DFT results

crystal & symmetry & case & theory & remark & result \\
\hline
low-cristobalite SiO$_{2}$(101) (NH$_{2}$ coverage: 4.9 nm⁻²) & - & band of the scissor of NH2 bonded to Si (the lower in wavenumber of 2 such; 4 modes per cell), cell covering 1.6 square nanometres & rev-vdW-DF2 & such values missed their lab check in r2SCAN+rVV10; one of several forms of this termination & harmonic band position averaged over modes with intensities as weights 1520 1/cm \\
hydroxylated monoclinic HfO$_{2}$(-111) slab carrying 2.3 bridging and 2.3 terminal OH groups per square nanometer & - & band of the O-H stretch of hydrogen-bonded OH bonded to two Hf (the lower in wavenumber of 2 such; one mode per cell) at the reacting site after the step O-H* + WF6 → O-WF5* + HF, cell covering 1.3 square nanometres & GGA-PBEsol & such values missed their lab check in r2SCAN+rVV10; the product may have lower forms & ν̃_harm 2875 1/cm \\
NH$_{2}$/NH-terminated β-Si$_{3}$N$_{4}$(0001) (6.0 NH$_{2}$ nm⁻², 6.0 NH nm⁻²) & - & band of the antisymmetric Si-N stretch of NH bonded to two Si (one mode per cell) at the reacting site before the step N-H* + Hf(OMe)4 → N-Hf(OMe)3* + MeOH, cell covering 1.5 square nanometres & r2SCAN+rVV10 & such values missed their lab check in r2SCAN+rVV10; less sure, as it couples to atoms that were held & ν̃_harm 950 1/cm \\
clean (2 × 1) Si(001) surface & - & band of the rock of SbH2 bonded to Si (one mode per cell) at the reacting site after the step SbH3(g) → SbH2* + H* (at the two atoms of one dimer (bare Si and bare Si)), cell covering 2.4 square nanometres & r2SCAN+rVV10 & the product may have lower forms & ν̃_harm 535 1/cm; harmonic freq. (deuterated, H → D) 414 1/cm \\
alpha-alumina & R-3c & carbon incorporated on the oxygen sublattice, charge -2, C1 symmetry, local vibrational mode: the highest of 2 & HSE06 at r2SCAN's lattice & its lab check passed, but had no case like this & ν$_{harm}$ 1012 1/cm \\
AlN(10-10) with 1 ML NH$_{2}$ atop surface Al and 1 ML H atop surface N (one per site) & - & band of the scissor of NH2 bonded to Al (one mode per cell) at the reacting site after the step N-H* + SiMe3(NMe2) → N-SiMe3* + HNMe2, cell covering 0.9 square nanometres & GGA-PBEsol & the product may have lower forms & ν̃_harm 1507 1/cm \\
clean Si0.5Ge0.5(001)-2×1 & - & band of the Ge-H stretch of GeH3 bonded to Si (one mode per cell) at the reacting site after the step GeH4(g) → GeH3* + H* (at the two atoms of one dimer (bare Si and bare Si)), cell covering 2.5 square nanometres & r2SCAN+rVV10 & the product may have lower forms & ν̃_harm 2133 1/cm; band position with Morse anharmonic correction 2055 1/cm; harmonic freq. (deuterated, H → D) 1520 1/cm \\
β-gallium oxide & C2/m & beryllium-carbon pair (Be$_{Ga}$–C$_{O}$), charge +3, at a 6-fold site of Ga and a 4-fold site of O, C1 but nearly Cs symmetry, local vibrational mode: the 3rd highest of 3, mainly a stretch of O-Be & RPBE at r2SCAN's lattice & its lab check passed, but had no case like this & ν$_{harm}$ 904 1/cm \\
4H-SiC & P63mc & interstitial C next to interstitial N, 4H polytype, charge +1, Cs symmetry, local vibrational mode: the 3rd highest of 5 & RPBE at r2SCAN's lattice & - & ν$_{harm}$ 1253 1/cm \\
gaseous CrI2⁻ & - & sextet, anion of: chromium diiodide & ωB97X-D3(BJ) & - & harmonic frequency ω_1 (of 4 modes, lowest first) 55 1/cm; harmonic frequency ω_2 (of 4 modes, lowest first) 58 1/cm; harmonic frequency ω_3 (of 4 modes, lowest first) 122 1/cm; harmonic frequency ω_4 (of 4 modes, lowest first) 282 1/cm \\
bixbyite In2O3 & Ia-3 & Al on In's site next to C on O's site, charge +4, C1 symmetry, local vibrational mode: the 3rd highest of 7 found about its light atoms & r²SCAN & its lab check passed, but had no case like this; further local modes may be missing & ν$_{harm}$ 817 1/cm; vibrational frequency in the harmonic approximation with the defect's C labelled as ¹³C rather than ¹²C 811 1/cm \\
hydroxylated MgO(111), with 13.1 bridging OH per nm² & - & band of the antisymmetric deformation of CH3 bonded to Si (6 modes per cell) at the reacting site after the step O-H* + SiMe3(NMe2) → O-SiMe3* + HNMe2, cell covering 0.9 square nanometres & rev-vdW-DF2 & such values missed their lab check in r2SCAN+rVV10; the product may have lower forms & harmonic band position averaged over modes with intensities as weights 1435 1/cm \\